DFT results

r2SCAN+rVV10 run on Na2BaGeTe4 (I-42m, No. 121) finished: E_hull = 10 meV atom⁻¹, atomization energy per atom = 3.33 eV atom⁻¹, mass density = 4.94 g cm⁻³, ΔH_f (incl. SOC) = -1.001 eV atom⁻¹
DFT-r2SCAN run on HfCr2Pt9 (P4/mmm, No. 123) finished: ⟨V_Bader⟩(Hf) = 11.1 Å3, ⟨V_Bader⟩(Cr) = 9.7 Å3, ⟨V_Bader⟩(Pt) = 17.0 Å3
DFT-r2SCAN run on TaNb (Cmmm, No. 65) finished: average Bader charge of Ta = -0.12 e, average Bader charge of Nb = 0.12 e
DFT-r2SCAN run on LaPtGe3 (I4mm, No. 107) finished: real permittivity ε′ at 633 nm = 1.9, imaginary permittivity ε″ at 633 nm = 29